compound; symmetry; case; method; electron affinity [eV]; experimental value
ordered AlP0.75As0.25; R3m; (11-20) surface plane, thickness t = 9.8 Å; DFT-PBE; 4.62; -
PbSe (lead selenide); Cmcm; 2D sheet, 1 monolayer; rev-vdW-DF2; 3.37; PbSe (Fm-3m): electron affinity 4.2 eV